Computed values

When Li2Cu6S5 in R-3m is calculated with the learned potential PET-MAD, at its own relaxed structure and not DFT's, the volume V after geometry optimisation with a machine-learned force field is 15.36 Å^3/atom, the formation energy from a machine learning potential at its own optimized geometries is -0.487 eV/atom and the ΔE_MLIP vs. competing phases (all phases MLIP-relaxed) is 61 meV atom⁻¹.
When Co3Ga2Ge2 in R3m is calculated with DFT (r2SCAN), the cell volume per atom is 12.8 Å^3/atom.